DFT results

GaAg2Ti (P6_3/mmc); PBEsol; volume per atom: 16.9 Å^3/atom
Ta5NbC2N4 (Amm2); PBEsol; volume per atom: 11.5 Å^3/atom
CuAuSb (F-43m); PET-OMat-S (machine-learned potential); volume per atom: 21.1 Å^3/atom
Al3GaAs3Sb (R3m); optPBE-vdW; volume per atom: 25.4 Å^3/atom